Simulation summary

Formula	Case	Method	Remark	Activation barrier (from the adsorbed state) [eV]	Transition-state energy (relative to the separated reactants) [eV]
methylated amorphous SiO2 with 2.8 Si-CH3/nm² and 1.4 OH/nm² (model of SiOCH)	reaction O-H* + Si(nPr)(OMe)3 → O-Si(nPr)(OMe)2* + MeOH (Si(nPr)(OMe)3 = trimethoxy(propyl)silane), 1.45 nm² periodic slab model	HSE06-D3(BJ)//r²SCAN+rVV10	r2SCAN+rVV10 missed its lab check on barriers; one patch of a glass that a learned potential made; the saddle covers only part of the step; the slab may have a lower form	1.28	0.17